DFT results

HSE06 hybrid DFT gives LiRbTe (space group F-43m) a calculated band gap of 2.86 eV.
WC gives Na₂YSbO₄ (space group P2/m) a volume of 14.1 Å^3/atom.
r2SCAN meta-GGA gives Sc2PBi (space group P63/mmc) (+0.5% biaxial strain in the (11-20) plane) a lowest q = 0 optical phonon frequency ν_opt (minus sign if imaginary) of 57.61 cm^-1.
evGW0@r²SCAN gives Zr₃N₄ (space group R3̄m) (-1.6% biaxial strain in the (0001) plane) a calculated band gap of 1.42 eV. In experiments on unstrained Zr3N4 (phase not stated), the band gap is 2.2 eV (approximate value).